First-principles data

Al2 Ge1 Mg1 O6 (space group R3, No. 146) was studied in r²SCAN, where its shear modulus (Hill average) equals 137.1 GPa, its Young's modulus (Hill average) equals 342.2 GPa, its elastic constant C11 equals 435.4 GPa, its elastic constant C12 equals 155.5 GPa and its elastic constant C13 equals 110.2 GPa.

strontium oxide (SrO) (space group P6_3/mmc, No. 194) was studied in WC, where its onset of strong absorption (10 per μm) equals 3.742 eV, its reflectance at 589 nm equals 12.83 %, its refractive index at 589 nm equals 2.116, its extinction coefficient at 589 nm equals 0.000, its refractive index at 193 nm equals 2.014 and its extinction coefficient at 193 nm equals 0.511. In experiments on SrO (Fm-3m), the refractive index is 1.87 (average index).

Within PET-MAD-S 1.6 (machine-learned potential), Cu1 Zr1 (space group Pm-3m, No. 221) is found to have a volume of 17 Å³/atom.

Within PBEsol, Cs2 Ir1 Li1 O6 (space group Fm-3m, No. 225) is found to have an elastic constant C11 of 43.82 GPa, an elastic constant C12 of 45.37 GPa and an elastic constant C44 of 35.24 GPa.

Within HSE06, 2H-YCuO2 (space group P63/mmc) (-2.4% biaxial strain in the (10-10) plane) is found to have a mean electron effective mass of 0.69 m_e.

Within PET-OMat-S (machine-learned potential), B1 C1 Mg4 (space group P-3m1, No. 164) (ordered P-3m1 structure with 100% unlike-atom pairs) is found to have a transverse speed of sound in a polycrystal of 4.277 km/s and an elastic Debye temperature of 574.9 K.

Within PBEsol, Ag1 Ga3 La2 Pd3 Pt1 (space group Cm, No. 8) is found to have a density of states within about 0.4 eV of the Fermi level of 0.556 states/eV per atom.

TiPtGe (space group P4/nmm) was studied in rMS-RPBEl, where its volume equals 18 Å³/atom.

Ag1 Al1 F6 (space group R-3, No. 148) (-1% [0001] uniaxial strain) was studied in PBEsol (remark: doubtful: the average over energy may be far from the value at the Fermi level itself, and can even change the other way), where its density of states within about 0.2 eV of the Fermi level equals 1.320 states/eV per atom.

Within SevenNet-l3i5 (machine-learned potential), Ga1 In1 Nb2 Pd4 (space group Pmmm, No. 47) (under +2.25% shear between [001] and [100]) is found to have an energy relative to the unstrained cell of 1.010 meV/atom and a shear stress of 0.857 GPa.

Within SevenNet-l3i5 (machine-learned potential), Al1 O6 Sc3 (space group R3, No. 146) (remark: without LO-TO splitting) is found to have a highest zone-center phonon frequency of 645 cm-1.

Within PBEsol, P2 Pd8 Sb1 (space group C2/m, No. 12) (+1.5% isotropic strain within the (100) plane) is found to have a density of states within about 0.4 eV of the Fermi level of 0.400 states/eV per atom, an energy relative to the unstrained cell of 5.527 meV/atom and a mean in-plane stress, positive in tension of 3.779 GPa.

Within mBJ, In6 O12 W1 (space group R-3, No. 148) (under +1.8% shear between [1-100] and [0001]) (remark: doubtful) is found to have a hole mass (harmonic mean over directions) of 2.474 m_e.

β-aluminum titanate was studied in rigid-ion Morse (force field) (remark: doubtful: it relaxed to a cell whose proportions differ from the given one's by over 8%), where its bulk modulus equals 185 GPa.

mercury tungstate (HgWO4) (space group I4_1/a, No. 88) was studied in SevenNet-l3i5 (machine-learned potential), where its lowest optical phonon at the zone centre (negative if imaginary) equals 41.49 cm⁻¹.

O6 P4 S1 (space group P2_1/c, No. 14) was studied in r2SCAN+rVV10, where its hole mass (harmonic mean over directions) equals 1.008 m_e.

Within WC, Ge1 In2 Te4 (space group I-4, No. 82) is found to have a mean electron effective mass of 0.55 m_e.

Within r²SCAN, Al1 Cr1 Pt6 (space group P4/mmm, No. 123) (in the unit cell of CrPt6In) is found to have a density of states within about 0.2 eV of the Fermi level of 1.053 states/eV per atom, a spin polarisation near the Fermi level of 38.36 % and a largest spin moment on one atom of 3.402 μB.

As1 Cu1 Sr1 (space group P6_3/mmc, No. 194) was studied in r²SCAN, where its formation energy equals -1.0 eV/atom.

Within PBEsol, keatite (SiO2) (space group P43212) (+1.2% shear strain between [001] and [110]) is found to have a mean distance to the nearest neighbour of 1.616 Å, a shortest distance from Si to its first shell of neighbours of 1.612 Å and a longest distance from Si to its first shell of neighbours of 1.626 Å.

InGa3AlSb5 (space group Cm) was studied in PET-MAD-S 1.6 (machine-learned potential) (remark: without LO-TO splitting), where its highest zone-center phonon frequency equals 316 cm-1.

Mg3 N3 Nb1 (space group Cmcm, No. 63) was studied in PBEsol, where its volume equals 13 Å³/atom.

Within PET-OMat-S (machine-learned potential), Br1 I1 Li2 (space group P4/mmm, No. 123) is found to have a bulk modulus of 21 GPa.

Within rVV10, Se1 Sn1 Te1 Zn1 (space group P3m1, No. 156) is found to have a volume of 31 Å³/atom.

Within PBEsol, Fe1 Ga2 Ti2 (space group P4/mbm, No. 127) (+1.5% isotropic strain within the (001) plane) is found to have a net magnetic moment of 0.2 μB/atom.

Within PBEsol, Ca1 F6 In1 (space group Fm-3m, No. 225) is found to have a volume of 20 Å³/atom.

Within r²SCAN, KVN2 (space group Fd-3m) is found to have a calculated smallest direct gap of 0.800 eV.

Within rev-vdW-DF2, calcium astatide (CaAt2) (space group P-3m1, No. 164) (+3% biaxial (0001) strain at constant perpendicular cell length) is found to have a hole mass (harmonic mean over directions) of 0.540 m_e, an energy relative to the unstrained cell of 8.006 meV/atom and a mean in-plane stress, positive in tension of 0.950 GPa.

Within vdW-DF3-opt1, Cd1 Co1 Cs1 H6 (space group P312, No. 149) (under 3 GPa) is found to have a volume of 12 Å³/atom.

Bi2 S1 Se2 (space group C2/m, No. 12) was studied in r²SCAN, where its mean distance from the Bi site to its 6 nearest neighbours equals 2.912 Å.

Within LDA, Er3GaO (space group Pm-3m) is found to have a density of states within about 0.2 eV of the Fermi level of 7.575 states/eV per atom, a spin polarisation near the Fermi level of -97.52 % and a largest spin moment on one atom of 2.382 μB.

chalcopyrite silver gallium sulfide (space group I-42d, No. 122) (+1.6% biaxial (100) strain at constant perpendicular cell length) was studied in HSE06, where its mean electron effective mass equals 0.19 m_e.